First-principles data

Formula & Symmetry & Case & Functional & Remark & ΔH relative to the NaCl-type structure [meV atom⁻¹] \\
\hline
lithium fluoride & Pm$\bar{3}$m & at 6 GPa & DFT (PBE) & doubtful: it includes the strain energy of another functional's geometry & 294.5 \\
tantalum carbide & P6$_3$/mmc & at 3 GPa & DFT (PBE) & doubtful: it includes the strain energy of another functional's geometry & 209.3 \\